- layered perovskite strontium orthotitanate, uniaxial [110] strain of +4.5%: PBEsol strain averaged over the two transverse directions -1.014 %
- ordered Cd0.25Hg0.75Ge0.5Si0.5P2 [C2], same cell size and shape as CdHg3Sn2Si2P8: TM D(E) averaged from about 0.4 eV below to about 0.4 eV above EF 0.201 states/eV per atom
- Ca2IrRhZn4 [Amm2]: vdW-DF3-opt2 (remark: doubtful: it includes the strain energy of another functional's geometry) formation energy from the elements -0.40 eV per atom
- C22I14 [C2/m]: r2SCAN+D3(BJ) calculated minimum direct band gap 1.162 eV
- Mg2PbS3 [P3m1]: r2SCAN effective mass of electrons 0.74 m_0
- XeF2 (xenon difluoride) [I4/mmm], +1.5% [001] uniaxial strain, lateral dimensions fixed: mBEEF harmonic average of the effective mass of holes over crystal directions 2.123 m_0
- NiCoFeV [Pmmm], under an applied pressure of 3 GPa: PBEsol (remark: doubtful: the cells may be in different spin or electronic states, so their differences needn't come from the stated change) D(E) averaged from about 0.4 eV below to about 0.4 eV above EF 0.737 states/eV per atom, spin polarization P close to the Fermi level -38.68 %, largest atomic spin magnetic moment 1.679 μ_B
- InCs2H5 [P4/mmm]: HSE06 calculated electronic band gap 2.51 eV
- Nb3Co8Pt [P3m1], at 12 GPa: PBEsol (remark: doubtful: the average over energy may be far from the value at the Fermi level itself, and can even change the other way) D(E) averaged from about 0.4 eV below to about 0.4 eV above EF 1.248 states/eV per atom, spin polarization P close to the Fermi level -4.91 %
- Zn2InSb2 [Fmm2]: PBEsol formation energy from the elements 0.06 eV per atom
- CdO [R3m]: r2SCAN lattice parameter a 3.634 Å, c-axis length 26.00 Å, density 6.456 g/cm^3, mean distance to the closest neighbouring atom 2.203 Å [experimental value: CdO (cubic, Fm-3m): density 8150 kg/m³ (298 K)]
- Sb3S4 [R-3m]: LDA (remark: without LO-TO splitting) highest optical phonon frequency at Γ 251 1/cm
- SbNO2F6 [Cmmm], under an applied pressure of 8 GPa: HSE06+BSE binding energy Eb of the lowest-energy direct exciton 3.078 eV, photon energy of the first optically allowed exciton resonance 4.897 eV, strong optical absorption onset E_onset at 10 μm⁻¹ 5.225 eV, power reflection coefficient at 589 nm 5.532 %, RI at 589 nm 1.615
- Zn2CsI5 [C2]: GAM (remark: doubtful) harmonic average of the effective mass of holes over crystal directions 2.395 m_0
- RhCoRu2Ni2 [Cm], at 16 GPa: MS-PBEl D(E) averaged from about 0.4 eV below to about 0.4 eV above EF 1.148 states/eV per atom, spin polarization P close to the Fermi level -3.10 %, largest atomic spin magnetic moment 1.610 μ_B
- Cu3Au-type Ir3Ti, under an applied pressure of 2 GPa: WC D(E) averaged from about 0.2 eV below to about 0.2 eV above EF 0.683 states/eV per atom, mean carrier speed at the Fermi energy 4.854 10⁵ m/s